Computed values

[GGA-PBEsol] Bi2Te3, Zn substituting for Bi in a sheet, 12.5% Zn (remark: doubtful): net spin magnetisation per cell = 0.071 μ_B, highest spin magnetic moment among all atomic sites = 0.004 μ_B
[PBEsol+D3] ordered In0.4Al0.6As0.2Sb0.8 (Cm), neutral Sb_Al center (site 2 of 3), 30-atom host supercell (remark: doubtful): net spin magnetisation per cell = 0.186 μ_B, highest spin magnetic moment among all atomic sites = 0.032 μ_B
[GGA-PBEsol] NaAlSi2O6 jadeite, neutral V_Al center, 40-atom host supercell: net spin magnetisation per cell = 3 μ_B, highest spin magnetic moment among all atomic sites = 0.325 μ_B
[GGA-PBE] CsLiH4SO5 (Cm), neutral V_H center (site 2 of 3), 24-atom host supercell: net spin magnetisation per cell = 1 μ_B, highest spin magnetic moment among all atomic sites = 0.230 μ_B
[PBE+D3(BJ)] AlBNP (P3m1), neutral V_B center, 36-atom host supercell (remark: doubtful): net spin magnetisation per cell = 0.295 μ_B, highest spin magnetic moment among all atomic sites = 0.014 μ_B
[AM05] Cd3BeS3Se (R3m), As_Se center, 1/4 substitution (remark: doubtful: the moment doesn't fit the electron count, so bands are partly filled on this k-mesh): net spin magnetisation per cell = 0.821 μ_B, highest spin magnetic moment among all atomic sites = 0.182 μ_B
[rVV10] Ge2Sc2Te5 (P-3m1), neutral Te_i center, 36-atom host supercell (remark: doubtful: the moment doesn't fit the electron count, so bands are partly filled on this k-mesh): net spin magnetisation per cell = 0.653 μ_B, highest spin magnetic moment among all atomic sites = 0.140 μ_B
[LDA] stishovite (SiO2) (P4_2/mnm), neutral V_Si center, 24-atom host supercell (remark: doubtful: the moment doesn't fit the electron count, so bands are partly filled on this k-mesh): net spin magnetisation per cell = 2.898 μ_B, highest spin magnetic moment among all atomic sites = 0.438 μ_B